crystal	symmetry	system	method	remark	nearest-neighbour Hf–O distance, charge state +4 [Å]	Hf off-site displacement, q = +4 [Å]	nearest-neighbour Hf–O distance, charge state 0 [Å]	Hf off-site displacement, q = 0 [Å]
PZT 50/50 (Pb2ZrTiO6)	#160	point defect Hf_Zr	HSE	this charge state isn't settled	1.96	0.37	2.01	0.02